Task: estimate the LAK result for Ta3WGe4Si4 (#8) (remark: doubtful: it includes the strain energy of another functional's geometry).
Answer: energy of mixing from WGeSi and TaGeSi in the Cm structure -9.067 meV/atom

Task: estimate the LDA result for TaW3Ge4Si4 (#8) (remark: doubtful: it includes the strain energy of another functional's geometry).
Answer: energy of mixing from WGeSi and TaGeSi in the Cm structure -8.587 meV/atom